Task: estimate the ωB97X-D3(BJ) result for gaseous AlMe2(hmds)⁺ (doublet, cation of: (bis(trimethylsilyl)amido)dimethylaluminium).
Answer: Hirshfeld charge on the Al atom 0.58 e, Hirshfeld charge on each methyl ligand -0.11 e, Hirshfeld charge on the bis(trimethylsilyl)amido ligand 0.63 e, Hirshfeld spin population on the Al atom 0.03, Hirshfeld spin population on each methyl ligand 0.03 and Hirshfeld spin population on the bis(trimethylsilyl)amido ligand 0.91